DFT results

With r2SCAN, we obtain for trigonal Ba₃La₂MoO₉ [#164] an E_hull of 94 meV atom⁻¹, a cohesive energy of 6.03 eV atom⁻¹ and a mass density of 5.96 g cm⁻³.
Calculations on hexagonal BaTcH₉ [#194] with r2SCAN shifted to the HSE06 gap yield a direct absorption onset at α = 1 μm⁻¹ of 4.94 eV, a computed absorption onset relative to the band gap of 0.44 eV, a direct absorption onset at α = 10 μm⁻¹ of 5.46 eV, an optical absorption coefficient for vertical transitions at a wavelength of 589 nm of 0.00 per μm and a photovoltaic efficiency limit of a 0.5 μm film from direct optical transitions of 0.0 %.
Calculations on orthorhombic Na₂NiO₂ [#36] with r2SCAN+U yield a Pugh's ductility index (B/G) of 2.62, a P-wave velocity V_P of 5.64 km/s, a transverse wave speed c_T of 2.84 km/s, a Debye sound velocity v_D of 3.18 km/s, a Debye temperature θ_D of 419 K and an amorphous limit of the lattice thermal conductivity of 1.2 W/m·K.
With r2SCAN, we obtain for trigonal Ti₂Ta₆W [#164] a magnitude of m_s(Ti) with SOC of 0.26 μ_B.
With r2SCAN, we obtain for LaMg4Rh [Pmma] an ε″ (interband, 0.5 eV) of 92, an ε″ (interband, 0.75 eV) of 52, an ε″ (interband, 1 eV) of 42, an ε″ (interband, 1.25 eV) of 30, an ε″ (interband, 1.5 eV) of 21 and an ε″ (interband, 2 eV) of 13.
Calculations on rhombohedral Sc₄Rh₂Ir [#166] with r2SCAN yield a volume of 18.6 Å3/atom.
With r2SCAN, we obtain for monoclinic Rb₂Cd₂O₃ [#14] a mean Bader effective charge Q_B of Rb of 0.81 e, a mean Bader effective charge Q_B of Cd of 1.13 e and a mean Bader effective charge Q_B of O of -1.29 e.
With r2SCAN, we obtain for orthorhombic TaW₃ [#63] a DOS at E_F with SOC of 0.34 per eV per atom and an E_coh (SOC) of 7.67 eV atom⁻¹.
Calculations on tetragonal ordered Ta₂Ga₀.₅Al₀.₅ [#124] with r2SCAN yield a DOS at E_F with SOC of 0.58 per eV per atom.
With r2SCAN, we obtain for HfPdPt6 [P4/mmm] a R at λ = 450 nm of 63 %, a R at λ = 550 nm of 62 %, a R at λ = 633 nm of 54 % and a R at λ = 650 nm of 54 %.
With r2SCAN, we obtain for Sr3PdIn3Ge2 [P-62m] a DOS at E_F of 0.39 per eV per atom.
Calculations on TiTa2Se6 [C2/m] with r2SCAN+rVV10 yield a DOS at E_F with SOC of 0.46 per eV per atom.